Crystal & Symmetry & System & Functional & Remark & Result \\
\hline
cubic Al4 Cu3 Pt1 & #229 & - & MACE-MPA-0 (machine-learned potential) & - & elastic constant C11 127.1 GPa; elastic constant C12 142.7 GPa; elastic constant C44 67.90 GPa \\
rhombohedral As3 Cd2 Hg2 K1 & #166 & - & r2SCAN & - & lattice constant a 4.513 Å; lattice constant c 36.77 Å; density 6.836 g/cm³; mean distance to the nearest neighbour 2.776 Å \\
orthorhombic B4 P3 Sb1 & #38 & - & SevenNet-l3i5 (machine-learned potential) & - & shear modulus (Hill average) 93.39 GPa; Young's modulus (Hill average) 240.2 GPa; Poisson's ratio (Hill average) 0.286; Vickers hardness (empirical estimate) 14.10 GPa; longitudinal speed of sound in a polycrystal 8.752 km/s; transverse speed of sound in a polycrystal 4.791 km/s \\
SrPbZn2O2S2 & P3m1 & - & rev-vdW-DF2 & - & onset of strong absorption (10 per μm) 2.988 eV; reflectance at 589 nm 23.37 %; refractive index at 589 nm 2.872; extinction coefficient at 589 nm 0.002; refractive index at 193 nm 2.115; extinction coefficient at 193 nm 1.786 \\
Ru2Al3 & I4/mmm & at 7.5 GPa & PBEsol & - & density of states within about 0.2 eV of the Fermi level 0.254 states/eV per atom \\
hexagonal Al6 Fe1 Zn2 & #189 & +1% equibiaxial strain in (0001) & PET-OMat-S (machine-learned potential) & - & volume 15.3 Å³ per atom \\
triclinic Co2 Pd1 Se4 & #2 & C2/m ordered phase & LDA & - & density of states within about 0.4 eV of the Fermi level 0.764 states/eV per atom \\
monoclinic F6 In2 V1 & #12 & ferromagnetic order & HSE06 & - & net moment 0.11 μB per atom \\
rhombohedral B2 O6 Pt1 Si1 & #148 & - & r2SCAN & - & density 6.322 g/cm³; mean distance to the nearest neighbour 1.509 Å; lattice constant a 4.590 Å; lattice constant c 14.72 Å; mean distance from the Pt site to its 6 nearest neighbours 2.288 Å \\
orthorhombic Ca1 Mg1 Se4 Zn2 & #44 & - & DD-r2SCANH & doubtful: a label or description may not fit the structure that was computed & theoretical band gap 3.18 eV \\
monoclinic Cl2 Ge1 H2 & #12 & - & r2SCAN+rVV10 & - & volume 21.2 Å³ per atom \\
Ir3NiSi2 & Fmmm & - & r2SCAN & - & energy of formation -0.53 eV per atom \\